single Cd atom on free-standing ML 1T-HfSe2 with a top-bottom Se vacancy pair at the shortest possible separation, at the saddle point for penetration through the sheet by r2SCAN+rVV10 -> E_def of the sheet 0.45 eV